DFT results

We ran LDA on Sb2TeO6 (space group Cmce) (remark: doubtful: it includes the strain energy of another functional's geometry) and found that its E_form is -1.45 eV/atom.
When Ag2CrS2F (space group P-3m1) (spins parallel) is calculated with HSE06, the computed electronic band gap is 1.49 eV.